Calculated properties

Within LDA, CdZnS2 in P3m1 (+1% biaxial strain in the (0001) plane) is found to have an effective mass of electrons of 0.14 m_0.